1. amorphous InGaZnO4 of low density (5.53 g/cm³), O atom (bonded to 3 In; to 3 In and 1 Ga without the defect; 2.94 Å from the defect) at an O vacancy (charge +2; the missing O was bonded to 2 In and 1 Ga; nearest metals In at 2.5 Å, Ga at 3.0 Å, In at 3.0 Å, Zn at 3.1 Å and In at 3.3 Å): DFT (r2SCAN) (remark: such values missed their lab check; a learned potential made the glass) ¹⁷O NMR quadrupolar coupling parameter C_Q -3.93 MHz, asymmetry η_Q of the quadrupole coupling tensor 0.83